Formula & Case & Method & Bader partial charge on the zinc atom [e] & Total Bader charge on the ligands [e] & Δz(Zn), outward positive [Å] & d$_{min}$(Zn–surface) [Å] & Number of surface bonds retained by the Zn atom \\
\hline
bare (10$\bar{1}$0) surface of wurtzite ZnO & top Zn atom (originally bonded to 3 O) carrying 1 dmae (the surface has 1 H on its O atoms; dmae = 2-dimethylaminoethoxide), 1.34 nm² surface cell & r2SCAN+rVV10 & 1.28 & -0.58 & 0.48 & 1.91 & 3 \\